DFT results

PET-MAD-S 1.6 (machine-learned potential) gives FrK2NbO4 [I-42m] (+4.5% shear strain between [110] and [001]) an elastic strain energy of 1.060 meV/atom and a shearing stress (τ) of 0.409 GPa.